We ran PBE0-D3(BJ)//ωB97X-D3(BJ) on gaseous CH2F2 (name: difluoromethane) and found that its vertical IE is 12.98 eV and its adiabatic ionization energy (AIE) is 12.24 eV. We ran CCSD(T)//ωB97X-D3(BJ) on gaseous GaH3(NHMe2) (name: (dimethylamine)trihydridogallium) (remark: not checked against measurements) and found that its vertical IE is 9.87 eV and its adiabatic ionization potential (cation consists of loosely bound fragments) is 8.23 eV.